DFT results

formula	symmetry	system	functional	outer atoms move out from slab middle (P) [Å]
ZrNbP	Pnma	(210) surface, ending in P over Zr	DFT (r2SCAN)	-0.04